crystal, case, method, remark, result
the gas-phase dissociative ionization e⁻ + FeBr(CO)3 → Fe(CO)3 + Br⁺ + 2 e⁻, -, r2SCAN-D4//ωB97X-D3(BJ), not checked against measurements; a ground state's spin is unsure, reaction threshold energy from thermochemistry at 0 K 14.80 eV
gaseous ZrO2, name: zirconium dioxide, B2GP-PLYP-D3(BJ)//ωB97X-D3(BJ), this method's mean absolute error is over its lab check's limit, IP_ad 9.17 eV